Calculated properties

Task: estimate the harmonic transition-state theory on RPBE//rev-vdW-DF2 result for the reaction Mo((CH3)3CN)2(N(CH3)2)2* → Mo((CH3)3CN)2(N(CH3)2)* + N(CH3)2* on Mo(110) precovered with 4.6 O per nm² (slab area 1.75 × 10⁻¹⁴ cm² per cell) (remark: may be too fast, as any rise to the separated fragments isn't counted; the reactant is unbound in this method, so this means little).
Answer: log10 of the forward rate constant in s⁻¹ (200 °C) 8.0, log10 of the forward rate constant in s⁻¹ (300 °C) 9.0 and log10 of the forward rate constant in s⁻¹ (400 °C) 9.6

Task: estimate the harmonic transition-state theory on RPBE//rev-vdW-DF2 result for the reaction Ru(cod)(CO)3* → Ru(CO)3* + cod* on Ru(0001) (cod: 1,5-cyclooctadiene) (remark: a ligand is bound by another atom than usual).
Answer: log10 of the forward rate constant in s⁻¹ (200 °C) -8.0, log10 of the forward rate constant in s⁻¹ (300 °C) -4.0 and log10 of the forward rate constant in s⁻¹ (400 °C) -1.2